Simulation summary

Formula, Symmetry, Case, Theory, Result
InLa₂Ge, Amm2, -, DFT-LDA, DOS within ~0.2 eV of EF 1.003 states/eV per atom; mean Fermi speed 2.347 10⁵ m/s
MoRu2, P63/mmc, "(0001) surface, 19.6 Å film", HSE06 hybrid DFT, DOS within ~0.2 eV of EF 0.808 states/eV per atom
Bi₄AuPd (010) surface, P2₁/c, 10.2 Å slab, DFT (PBEsol), DOS within ~0.2 eV of EF 0.445 states/eV per atom
AuY₂Mg (110) surface, P4/mmm, 10.4 Å slab, AM05, DOS within ~0.2 eV of EF 0.977 states/eV per atom
InSc₂S (112̄0) surface, R3m, 5.3 Å slab, vdW-DF3-opt2, DOS within ~0.2 eV of EF 0.885 states/eV per atom
Cu₄Ni₂Y, -, "(101)-cut slab, around 8 Å in thickness, indices relative to the ordered structure's axes, outermost Cu exchanged for Au", HSE06 hybrid DFT, DOS within ~0.2 eV of EF 0.364 states/eV per atom
AlYSi (101̄0) surface, P6̄2m, 18.1 Å slab, r2SCAN+SOC, DOS within ~0.2 eV of EF 0.459 states/eV per atom
ZnAuTi₄, P4/mmm, -, TM, DOS within ~0.2 eV of EF 0.650 states/eV per atom
Nb₃Si₂ (100) surface, P4/mbm, 13.4 Å slab, r2SCAN meta-GGA, DOS within ~0.2 eV of EF 0.611 states/eV per atom
L21 GaNi₂Sc (110) surface, -, 10.5 Å slab, HSE12s, DOS within ~0.2 eV of EF 0.493 states/eV per atom
NpIrSn, P-62m, "(10-10) surface, 12.6 Å film", optPBE-vdW, DOS within ~0.2 eV of EF 1.860 states/eV per atom; spin polarization near the Fermi level 72.99 %; largest atomic spin magnetic moment 3.720 μ_B
V₂Ta₂C₃ (001) surface, C2/m, 14.9 Å slab, HSE06 hybrid DFT, DOS within ~0.2 eV of EF 0.332 states/eV per atom